Computed values

We ran r2SCAN-L on Ni6TiSi4 in P-6m2 and found that its electronic DOS in a window of about ±0.4 eV centered on the Fermi energy is 0.535 states/eV per atom.
We ran SG4 on orthorhombic Ga$_{2}$PdRu in Cmmm, No. 65 and found that its electronic DOS in a window of about ±0.4 eV centered on the Fermi energy is 0.292 states/eV per atom.
We ran GGA-PBEsol on a neutral Ru vacancy in RuIr3 in Pm-3m (32-atom cell) and found that its electronic DOS in a window of about ±0.4 eV centered on the Fermi energy is 0.877 states/eV per atom.
When hexagonal SnAg$_{6}$Sb in P$\bar{6}$m2, No. 187 is calculated with r²SCAN, the electronic DOS in a window of about ±0.4 eV centered on the Fermi energy is 0.259 states/eV per atom.
We ran HSE on tetragonal RuLaGe in P4/nmm, No. 129 and found that its electronic DOS in a window of about ±0.4 eV centered on the Fermi energy is 0.580 states/eV per atom.
We ran HSE on cubic InNi$_{3}$ in Pm$\bar{3}$m, No. 221 and found that its electronic DOS in a window of about ±0.4 eV centered on the Fermi energy is 0.311 states/eV per atom, its spin polarization around the Fermi energy is -12.79 % and its max. atomic spin moment m$_{s}$ is 0.577 μ_B.
We ran DFT-LDA on PdNb2S6 in C2/m and found that its electronic DOS in a window of about ±0.4 eV centered on the Fermi energy is 0.180 states/eV per atom.
We ran HSE on hexagonal Al$_{3}$Cu$_{2}$Ca in P6/mmm, No. 191 (remark: doubtful) and found that its electronic DOS in a window of about ±0.4 eV centered on the Fermi energy is 0.209 states/eV per atom.
We ran r²SCAN on cubic BiZr in P2$_{1}$3, No. 198 and found that its electronic DOS in a window of about ±0.4 eV centered on the Fermi energy is 0.461 states/eV per atom.
When triclinic Al$_{4}$Au$_{8}$Y in P$\bar{1}$, No. 2 is calculated with r2SCAN+SOC, the electronic DOS in a window of about ±0.4 eV centered on the Fermi energy is 0.321 states/eV per atom.
When a lithium dopant on a palladium site (Li$_{Pd}$) in tetragonal Pd$_{2}$PtMg$_{3}$ in P4/mmm, No. 123 (x_Li = 12.5%) is calculated with HSE, the electronic DOS in a window of about ±0.4 eV centered on the Fermi energy is 0.256 states/eV per atom.
We ran rev-vdW-DF2 on orthorhombic Pd$_{4}$PtNb in Cmmm, No. 65 and found that its electronic DOS in a window of about ±0.4 eV centered on the Fermi energy is 0.723 states/eV per atom.